DFT results

1. Au at the Σ19 (116)[1-10] symmetric tilt grain boundary in bcc Mo, one solute atom per 0.61 nm²: DFT (r2SCAN) (remark: not checked against measurements) E(solute at its most stable site on either fracture surface) − E(solute on a substitutional site in bulk Mo) -2.66 eV